Simulation summary

formula  symmetry  theory  total magnetic moment per atom [μB per atom]
monoclinic V4Cu2O11  C2/m, No. 12  r²SCAN+rVV10  0.00
trigonal ScNaSe2  P-3m1, No. 164  r2SCAN  0.00
monoclinic AlMn6YO9  Cm, No. 8  r²SCAN+U  0.00
trigonal Pb3TeI4  P-3m1, No. 164  r²SCAN+rVV10  0.00